DFT results

LDA gives orthorhombic NbWCN (space group #25) a computed band gap of 0.00 eV. PBEsol gives monoclinic HfZrTi2Si2Ge2 (space group #6) (superlattice period 2 + 2) an energy of formation of -0.82 eV/atom. PBEsol predicts that tetragonal InBSb2 (space group #115) has an energy of formation of 0.40 eV/atom. PET-MAD-S 1.6+D3(BJ) (machine-learned potential) predicts that NaBiTeSe (space group P3m1) (3 + 3 superlattice) has a volume of 36.2 Å³/atom.